First-principles data

formula & symmetry & case & functional & remark & result \\
\hline
ordered MgGeAs$_{1.5}$P$_{0.5}$ & C2, No. 5 & (100) face, terminated by a half-occupied layer of As over MgGe, from the bulk band edges & r2SCAN & - & electron affinity 3.90 eV \\
D022 Mn$_3$Ge & - & (101) face, terminated by Mn over Mn and Ge & r2SCAN & - & work function 4.14 eV \\
CsTaB$_2$O$_6$ & Pmn2$_1$, No. 31 & substitutional silicon on the boron site, in the growth that favours it most & r²SCAN with HSE06 band edges & - & formation energy with Fermi level in mid gap 1.53 eV \\
Er$_3$CuSnS$_7$ & P6$_3$, No. 173 & vacant erbium site, in the growth that favours it most & r²SCAN with HSE06 band edges & further charges may be stable & formation energy with Fermi level in mid gap 1.84 eV \\
WMo3 & Cmcm & (001) surface, ending in WMo3 over WMo3 & r2SCAN & - & work function 4.65 eV \\
BaTi$_2$F$_{10}$ & C2/c, No. 15 & vacant fluorine site, site 8f at 0.08 0.36 0.55, in the growth that favours it most & r²SCAN with HSE06 band edges & further charges may be stable; Its formation energy is below zero at every Fermi level, so either the crystal takes up this defect in bulk, or a competing phase that would limit it isn't listed & formation energy with Fermi level at valence band top (charge +1) -5.11 eV; formation energy with Fermi level at valence band top (charge 0) -0.76 eV \\
Hf$_4$NbC$_5$ & R$\bar{3}$m, No. 166 & - & r2SCAN & - & nearest neighbours (Nb–C) 2.27 Å; nearest neighbours (Hf–C) 2.30 Å \\
BaZn2Si2O7 & Cmcm & (111) surface, ending in Ba over 2 O, from the bulk band edges & HSE06 & - & electron affinity 1.34 eV \\
ordered Sr$_{0.5}$Ca$_{0.5}$F$_2$ & R$\bar{3}$m, No. 166 & substitutional lithium on the strontium site, in the growth that favours it most & r²SCAN with HSE06 band edges & further charges may be stable & formation energy with Fermi level at valence band top (charge 0) 0.74 eV; formation energy with Fermi level at valence band top (charge -1) 3.75 eV \\
Pt$_2$Sn$_3$ & P6$_3$/mmc, No. 194 & (10$\bar{1}$0) face, terminated by a half-occupied layer of Sn over PtSn & r2SCAN & - & work function 4.53 eV \\
m-HfO$_2$ & - & indium-scandium pair (In$_{Hf}$–Sc$_{Hf}$) & HSE06 & the host may rearrange around In_Hf–Sc_Hf(+1) & net spin moment (charge +1) 3 μB \\
TbVB$_4$ & Pbam, No. 55 & (010) face, terminated by 2 B over Tb & r2SCAN & - & outer atoms move out from slab middle (B) -0.14 Å \\
cuprostibite (Cu$_2$Sb) & - & (101) face, terminated by Sb over Cu & r2SCAN & - & work function 4.75 eV \\
ordered Mg$_{0.5}$Zn$_{0.5}$HfRh$_2$ & R$\bar{3}$m, No. 166 & (01$\bar{1}$8) face, terminated by MgHf$_2$Rh$_4$Zn over MgHf$_2$Rh$_4$Zn & r2SCAN & - & surface energy 2.01 J/m² \\
La$_2$Pd$_3$AlSi$_4$ & P$\bar{4}$m2, No. 115 & (112) face, terminated by Pd over Si & r2SCAN & - & tensile surface stress averaged over directions 1.2 N/m \\
PtS$_2$ & R$\bar{3}$m, No. 166 & substitutional phosphorus on the sulfur site, in the growth that favours it most & r²SCAN+rVV10 with HSE06 band edges & - & formation energy with Fermi level at valence band top (charge 0) 1.45 eV; formation energy with Fermi level at valence band top (charge -1) 2.41 eV \\
BaAl(BO$_3$)F$_2$ & P$\bar{6}$2c, No. 190 & (0001) face, terminated by AlBO$_3$ over F, from the bulk band edges & HSE06 & - & electron affinity 0.66 eV \\
wurtzite GaN & - & magnesium-beryllium pair (Mg$_{Ga}$–Be$_{i}$) & HSE06 & - & binding energy (positive if they attract) (Mg_Ga(-1) + Be_i(+2) → Mg_Ga–Be_i(+1)) 1.27 eV \\
CaGaGe & P6$_3$/mmc, No. 194 & (10$\bar{1}$4) face, terminated by Ga over Ge, Ge, Ga and 4 Ca & r2SCAN & - & surface energy 0.68 J/m² \\
Ba$_2$GeSb$_4$S$_{10}$ & P4$_2$/mbc, No. 135 & vacant antimony site, site 8h at 0.13 0.41 0 & r²SCAN+rVV10 with HSE06 band edges & further charges may be stable & zero phonon line (electron capture at charge 0) 1.36 eV; relaxation energy (electron capture at charge 0) 0.68 eV; mean phonon energy (electron capture at charge 0) 22 meV; lower bound on the Huang Rhys factor (electron capture at charge 0) 31.6; classical barrier to nonradiative capture (electron capture at charge 0) 0.17 eV; emission peak if radiative (electron capture at charge 0) 0.67 eV \\
MgGa$_2$GeN$_4$ & I$\bar{4}$2m, No. 121 & vacant germanium site, in the growth that favours it most & r²SCAN with HSE06 band edges & further charges may be stable & formation energy with Fermi level at valence band top (charge +4) 3.32 eV; formation energy with Fermi level at valence band top (charge +3) 3.90 eV; formation energy with Fermi level at valence band top (charge +2) 4.78 eV; formation energy with Fermi level at valence band top (charge +1) 5.94 eV; formation energy with Fermi level at valence band top (charge 0) 7.94 eV; formation energy with Fermi level at valence band top (charge -1) 10.02 eV \\
AgZn$_2$InTe$_4$ & I$\bar{4}$2m, No. 121 & substitutional nitrogen on the tellurium site & r²SCAN+rVV10 with HSE06 band edges & - & transition level above valence band (0/-1) 0.05 eV; transition level below conduction band (0/-1) 1.48 eV \\
Cu$_2$CdGeTe$_3$S & Cm, No. 8 & substitutional antimony on the germanium site, in the growth that favours it most & r²SCAN+rVV10 with HSE06 band edges & - & formation energy with Fermi level in mid gap 0.98 eV \\
La$_3$BiSe$_6$ & Cmc2$_1$, No. 36 & (110) face, terminated by Se over La & r²SCAN+rVV10 & - & outer atoms move out from slab middle (Se) -0.14 Å \\
Ra$_2$B$_5$O$_9$I & Pnn2, No. 34 & substitutional potassium on the radium site, site 4c at 0.22 0.55 0.15 & r²SCAN with HSE06 band edges & further charges may be stable & zero phonon line (electron capture at charge 0) 3.95 eV; relaxation energy (electron capture at charge 0) 1.43 eV; mean phonon energy (electron capture at charge 0) 107 meV; classical barrier to nonradiative capture (electron capture at charge 0) 1.11 eV; emission peak if radiative (electron capture at charge 0) 2.52 eV; emission width at 300 K (electron capture at charge 0) 0.94 eV \\
Bi$_2$(SO$_4$)$_3$ & C2/c, No. 15 & (20$\bar{1}$) face, terminated by O over O and 2 O & r2SCAN & - & outer atoms move out from slab middle (O) -0.05 Å \\
CsVF$_4$ & P2/c, No. 13 & (10$\bar{1}$) face, terminated by Cs$_2$F$_2$ over 3 F, from the bulk band edges & HSE06 & - & electron affinity 1.26 eV \\
TiO$_2$ & - & diffusion of interstitial magnesium, rutile, 2+ charge state & RPA+ on r²SCAN's orbitals & this method missed its lab check & migration barrier (along [0 0 1]) 0.35 eV \\
MnV$_2$TeO$_7$ & P$\bar{1}$, No. 2 & neutral vacant tellurium site, Te-rich & r²SCAN+U & - & unrelaxed formation energy 6.64 eV; change of net moment -4 μB \\
Sr2P2Se6 & P21/c & neutral P vacancy, P-rich & r²SCAN+rVV10 & - & defect formation energy 2.80 eV \\
NaVO$_2$(IO$_3$)$_2$·H$_2$O & P2$_1$, No. 4 & - & r²SCAN+rVV10 & - & nearest neighbours (H–O) 0.98 Å; nearest neighbours (V–O) 1.61 Å; nearest neighbours (I–O) 1.79 Å; nearest neighbours (Na–O) 2.34 Å \\
Ba$_2$Mg$_3$Si$_4$ & C2/m, No. 12 & (001) face, terminated by Si over Ba & r2SCAN & - & work function 3.34 eV \\